First-principles data

According to LAK ΔSCF on r²SCAN geometries, an In atom (neighbours O at 2.13, 2.14, 2.17 and 2.33 Å; H at 1.74 Å; nearest metal Zn at 2.87 Å; 1.74 Å from the defect) at interstitial H (charge -1; as H on metal; nearest metals In at 1.7 Å, In at 3.0 Å, Ga at 3.2 Å, In at 3.3 Å and Zn at 3.6 Å) in amorphous InGaZnO4 of low density (4.75 g/cm³) (remark: not checked against measurements; a learned potential made the glass; usually not the lowest form at this charge; without the cell's charged background, about 0.2 eV higher per unit of positive charge) has an In 3d BE shift vs. mean In BE of the defect-free film of -0.36 eV.